At the r2SCAN meta-GGA level, orthorhombic CoP4Sr5 (No. 62) shows a calculated smallest valence-to-conduction band separation at the same k-point of 0.29 eV.
At the r2SCAN meta-GGA level, triclinic Ga2MoSi (No. 1) shows a magnetic moment of 0.00 μB per atom.
According to r2SCAN meta-GGA, rhombohedral ordered Sn0.25Si0.75 (No. 166) has a ΔEf of 0.12 eV atom⁻¹.
At the r²SCAN+rVV10 level, monoclinic As2SSe2 (No. 12) shows a V/N of 23.7 Å³ per atom.
At the r²SCAN+rVV10 level, triclinic Br6GaHo (No. 2) (remark: 4f levels left out) shows a calculated band gap of 3.49 eV.
According to r²SCAN+U, monoclinic Cu4O21Sr7Tc6 (No. 12) has a magnetic moment of 0.00 μB per atom.
At the r2SCAN meta-GGA level, the (201) surface of Ti4MnInGa2 (P4/mmm) shows a γ_surf of 1.47 J/m².
According to r²SCAN+U, Li3CoMnGaMo2O8 (P2) has a magnetic moment of 0.12 μB per atom.